DFT results

Crystal	Symmetry	Theory	Result
Ca₆Al₂N	C2/m	r2SCAN	density of states N(E) averaged over approximately E_F ± 0.2 eV 0.938 states/eV per atom
ordered MgS₀.₅Se₀.₅	I4̄2d	HSE06	calculated E_gap 3.96 eV